Q: What does r2SCAN meta-GGA give for an interstitial F atom at the TiN(111)/Al3Sc(111) coincidence interface with Ti termination on the TiN side (one impurity atom per 0.87 nm², near-coincidence match of 1:4 surface cells, in-plane rotation 0°, misfit accommodated by straining TiN -3.4% and -3.4%) (remark: not checked against measurements; an idealized interface, with no sites tried inside the TiN; the conductor would break within itself first)?
A: The free-surface segregation energy from an interstitial site in bulk Al3Sc (negative if bound), solute on the Al3Sc fracture surface is -2.56 eV.